Simulation summary

According to PBEsol, Ag5CuGe2 in Pm, monoclinic (remark: doubtful: the k-mesh, or the interpolation on it, may be too coarse) has a density of states within about 0.2 eV of the Fermi level of 0.263 states/eV per atom.
According to LDA, LaNi2Ge2 in I4/mmm, tetragonal has a density of states within about 0.2 eV of the Fermi level of 0.792 states/eV per atom.
According to PBEsol, SiC in P63/mmc (+1% uniaxial strain along [11-20]) has a density of states within about 0.2 eV of the Fermi level of 0.113 states/eV per atom.
At the PBE level, Fe3SnGe in R3m, rhombohedral (-2.25% biaxial strain in the (0001) plane) shows a density of states within about 0.2 eV of the Fermi level of 0.604 states/eV per atom, a spin polarisation near the Fermi level of 8.41 %, a largest spin moment on one atom of 2.076 μB, an energy relative to the unstrained cell of 15.57 meV/atom and a mean in-plane stress, positive in tension of -7.675 GPa.
At the PBE level, WC-type NbN in P-6m2, hexagonal (+2% biaxial strain in the (0001) plane) shows a density of states within about 0.2 eV of the Fermi level of 0.130 states/eV per atom, an energy relative to the unstrained cell of 18.34 meV/atom and a mean in-plane stress, positive in tension of 13.51 GPa.
At the PBEsol level, KVS2 in R3m, rhombohedral shows a density of states within about 0.2 eV of the Fermi level of 1.052 states/eV per atom, a mean Fermi velocity of 0.771 10⁵ m/s, a spin polarisation near the Fermi level of 99.96 % and a largest spin moment on one atom of 1.786 μB.
At the LDA level, B2 RuAl in Pm-3m, cubic (at 2.5 GPa) shows a density of states within about 0.2 eV of the Fermi level of 0.738 states/eV per atom and a mean Fermi velocity of 5.905 10⁵ m/s.
At the BLYP level, AgGaC in F-43m, cubic shows a density of states within about 0.2 eV of the Fermi level of 0.239 states/eV per atom and a mean Fermi velocity of 5.529 10⁵ m/s.
According to r2SCAN, tetragonal CrB has a density of states within about 0.2 eV of the Fermi level of 0.497 states/eV per atom.
According to WC, Ge2SiC in Pmm2, orthorhombic has a density of states within about 0.2 eV of the Fermi level of 0.227 states/eV per atom and a mean Fermi velocity of 9.418 10⁵ m/s.
According to TPSS, CSi3 in P3m1, trigonal (+1% uniaxial strain along [0001], other dimensions held) has a density of states within about 0.2 eV of the Fermi level of 0.224 states/eV per atom, a mean Fermi velocity of 5.247 10⁵ m/s, an energy relative to the unstrained cell of 1.445 meV/atom and a uniaxial stress, positive in tension of 3.162 GPa.
According to LDA, ZrAl8 in I4/mmm, tetragonal has a density of states within about 0.2 eV of the Fermi level of 0.485 states/eV per atom.
According to SCAN, Pb2NbSnO6 in P4/mmm (remark: doubtful: the k-mesh, or the interpolation on it, may be too coarse) has a density of states within about 0.2 eV of the Fermi level of 0.342 states/eV per atom.
At the PBE level, AlVN2H in P-6m2, hexagonal (+2% biaxial strain in the (0001) plane) shows a density of states within about 0.2 eV of the Fermi level of 0.187 states/eV per atom, a spin polarisation near the Fermi level of -26.29 % and a largest spin moment on one atom of 1.002 μB.
At the PBEsol level, Pt3Pd in Cmmm, orthorhombic shows a density of states within about 0.2 eV of the Fermi level of 1.828 states/eV per atom.
At the WC level, Ti2PtPdSi4 in Pm, monoclinic (-3.6% biaxial strain in the (100) plane, other dimensions held) shows a density of states within about 0.2 eV of the Fermi level of 0.293 states/eV per atom, an energy relative to the unstrained cell of 50.07 meV/atom and a mean in-plane stress, positive in tension of -15.86 GPa.